According to Boltzmann equation in r2SCAN+U, with Mg's mass set to 58.7, Mg2FeF6 (magnesium iron fluoride) (P42/mnm) (temperature: 300, mass of: Mg, mass: 58.7) (remark: without scattering by spins) has an average lattice thermal conductivity at 300 K (BTE, r2SCAN+U) with the atomic mass of one element changed of 10.44 W/(m K), a maximum directional κ_lat at T = 300 K from the phonon BTE with r²SCAN+U force constants and an artificial mass for one element of 12.12 W/(m K), a lowest directional κ_L at 300 K (r2SCAN+U, phonon BTE, one element's mass altered) of 9.61 W/(m K), a lattice thermal conductivity anisotropy ratio κ_max/κ_min at 300 K (BTE, r2SCAN+U, one element's mass changed) of 1.26, a mean lattice thermal conductivity κ_l at 300 K with all elements monoisotopic and one assigned a different mass (Boltzmann transport, r2SCAN with a Hubbard U) of 10.61 W/(m K) and a lattice thermal conductivity along the a axis at 300 K from the Boltzmann transport equation using r²SCAN+U, with the mass of one element altered of 9.61 W/(m K).

At the r²SCAN level, SnGeTe2 (R3m) (temperature: 300) shows a largest eigenvalue of κ_lat (r2SCAN, phonon BTE, T = 300 K) of 1.78 W/(m K), a Tr(κ_L)/3 of the isotopically pure material at 300 K (BTE, r2SCAN functional) of 1.51 W/(m K), a four-phonon scattering rate of heat-carrying phonons normalized to their total rate at 300 K (Boltzmann equation, r2SCAN functional) of 16.1 %, a thermal-conductivity-weighted median phonon mean free path at 300 K from r2SCAN BTE calculations of 7.0 nm, a κ_lat along the a axis at 300 K from the phonon Boltzmann equation in r2SCAN of 1.78 W/(m K) and a phonon thermal conductivity along b at 300 K from r²SCAN Boltzmann transport calculations of 1.78 W/(m K).

At the r2SCAN+U level, Cr4Ti5SiO18 (P-1) shows a largest local moment of 2.40 μB, a μ_0M of 0.00 T and a magnetic energy difference ΔE = E_other − E_FM (lowest-energy other order) of -7.4 meV per magnetic atom.

At the r2SCAN+rVV10 level, TaOCl3 (P42/mnm) shows a calculated density of 4.46 g/cm³, an energy above the convex hull of competing phases of -15 meV/atom and a cohesive energy of 5.11 eV per atom.